{"formula": "BeSO4", "sg": "No. 82", "case": "at 8 GPa", "xc": "DFT-PBE", "volume change [%]": -17.13}
{"formula": "ScInGa2O6", "sg": "No. 146", "xc": "DFT-PBEsol", "elastic stiffness coefficient c33 [GPa]": 244.0, "elastic stiffness coefficient c44 [GPa]": 68.64, "ν_H": 0.318, "isotropic aggregate V_P [km s⁻¹]": 6.826, "polycrystalline shear wave velocity [km s⁻¹]": 3.528, "Debye temperature Θ_D from the average sound velocity [K]": 531.2}
{"formula": "hexagonal MoP", "case": "+1.6% uniaxial strain along [11-20]", "xc": "DFT-PBE", "average DOS within approximately ±0.2 eV of the Fermi level [states/eV per atom]": 0.422, "average Fermi velocity [10⁵ m/s]": 5.844, "E_strained − E_unstrained [meV/atom]": 3.003, "applied uniaxial stress (σ > 0 for tension) [GPa]": 4.138}
{"formula": "TlLiOS", "sg": "P4/nmm", "case": "on the lattice of LaLiOS", "xc": "PBE+D3(BJ)", "mean nearest-neighbour (NN) spacing [Å]": 2.370, "average distance from the Tl site to its 4 nearest neighbors [Å]": 2.290}
{"formula": "ordered W0.2Mo0.8C", "sg": "No. 38", "xc": "MACE-MPA-0 (machine-learned potential)", "min. optical phonon freq. at Γ (imag. as negative) [cm-1]": 126.1}
{"formula": "Li5CoO4", "sg": "No. 41", "xc": "PBE+U", "formation enthalpy [eV atom⁻¹]": -1.95}
{"formula": "SiC", "sg": "No. 8", "xc": "DFT-PBEsol", "average distance from the C site to its 4 nearest neighbors [Å]": 1.801}
{"formula": "ZnAu2PbSn2", "sg": "R3m", "xc": "MACE-MPA-0 (machine-learned potential)", "elastic stiffness coefficient c44 [GPa]": 8.84}
{"formula": "Fe2CoPd5", "sg": "No. 123", "case": "+1.5% biaxial strain in the (100) plane, other dimensions held", "xc": "DFT-PBEsol", "mean nearest-neighbour (NN) spacing [Å]": 2.658, "minimum distance from Co to its nearest neighbors [Å]": 2.675, "longest Co–neighbour distance in the first coordination sphere [Å]": 2.718}
{"formula": "CuCoNi2", "sg": "No. 187", "xc": "PET-OMat-S (machine-learned potential)", "mean atomic volume [Å³ per atom]": 11.0}
{"formula": "KLaTi2O6", "sg": "No. 38", "xc": "DFT-r2SCAN", "mean atomic volume [Å³ per atom]": 11.9}
{"formula": "HfV", "sg": "No. 187", "xc": "DFT-PBE", "total magnetic moment per atom [Bohr magnetons per atom]": 0.61}
{"formula": "ordered PbTi0.5Hf0.5O3", "sg": "No. 123", "xc": "DFT-PBEsol", "electron effective mass [m0]": 0.26}
{"formula": "BiTaC2", "sg": "P63mc", "xc": "r2SCAN+D3(BJ)", "computed direct gap E_g,dir [eV]": 1.674}
{"formula": "Ti3SiS8", "sg": "No. 12", "xc": "SevenNet-0 (machine-learned potential)", "B_0 [GPa]": 56}
{"formula": "WBiI", "sg": "No. 187", "xc": "DFT-r2SCAN", "remark": "doubtful: it includes the strain energy of another functional's geometry", "formation enthalpy [eV atom⁻¹]": 0.73}